{"formula": "RhAu2Zn5", "sg": "I4/mmm, #139", "xc": "r2SCAN", "volume-specific absorption cross-section σ_abs/V of a small sphere in H₂O (400–700 nm) [μm²/μm³]": 20, "volume-specific absorption cross-section σ_abs/V of a small sphere in H₂O (700–1350 nm) [μm²/μm³]": 4.0}
{"formula": "La2Pd2GeBi", "sg": "P-6m2, #187", "xc": "r2SCAN", "volume-specific absorption cross-section σ_abs/V of a small sphere in H₂O (400–700 nm) [μm²/μm³]": 18, "volume-specific absorption cross-section σ_abs/V of a small sphere in H₂O (700–1350 nm) [μm²/μm³]": 5.8}
{"formula": "Au4Sb", "sg": "I4/m", "xc": "r2SCAN", "volume-specific absorption cross-section σ_abs/V of a small sphere in H₂O (400–700 nm) [μm²/μm³]": 15, "volume-specific absorption cross-section σ_abs/V of a small sphere in H₂O (700–1350 nm) [μm²/μm³]": 2.9}
{"formula": "Sc6Ni2Ag", "sg": "Immm, #71", "xc": "r2SCAN", "volume-specific absorption cross-section σ_abs/V of a small sphere in H₂O (400–700 nm) [μm²/μm³]": 19, "volume-specific absorption cross-section σ_abs/V of a small sphere in H₂O (700–1350 nm) [μm²/μm³]": 5.2}